Calculated properties

When AlGa2InN2P2 (P2) is calculated with r²SCAN, the density of states within about 0.2 eV of the Fermi level is 0.048 states/eV per atom.
We ran TM on Rb2CuNiCl6 (P-3m1) and found that its density of states within about 0.2 eV of the Fermi level is 0.474 states/eV per atom, its spin polarisation near the Fermi level is -98.98 % and its largest spin moment on one atom is 1.534 μB.
When InSb2Sn (P4/mmm) is calculated with LDA (remark: doubtful: the k-mesh, or the interpolation on it, may be too coarse), the density of states within about 0.2 eV of the Fermi level is 0.565 states/eV per atom and the mean Fermi velocity is 7.991 10⁵ m/s.
We ran LAK on CCaSc2Sn (P4/mmm) and found that its density of states within about 0.2 eV of the Fermi level is 0.114 states/eV per atom.
We ran LDA on HfS4Sn (C2/m) (+3% biaxial strain in the (100) plane, other dimensions held) and found that its density of states within about 0.2 eV of the Fermi level is 0.122 states/eV per atom.
When AlCr5GaMo (Pmm2) (+1.2% biaxial strain in the (001) plane) is calculated with r²SCAN, the density of states within about 0.2 eV of the Fermi level is 0.646 states/eV per atom, the energy relative to the unstrained cell is 4.839 meV/atom and the mean in-plane stress, positive in tension is 5.289 GPa.
When CuIr (I41/amd) is calculated with PBEsol, the density of states within about 0.2 eV of the Fermi level is 0.928 states/eV per atom, the mean Fermi velocity is 3.037 10⁵ m/s, the shear modulus (Hill average) is 94.28 GPa, the Young's modulus (Hill average) is 253.4 GPa, the elastic constant C11 is 338.3 GPa and the elastic constant C12 is 226.0 GPa.
When chromium monocarbide (Fm-3m) (-3% biaxial strain in the (001) plane, other dimensions held) is calculated with r²SCAN, the density of states within about 0.2 eV of the Fermi level is 0.468 states/eV per atom, the mean Fermi velocity is 2.987 10⁵ m/s and the largest spin moment on one atom is 2.053 μB.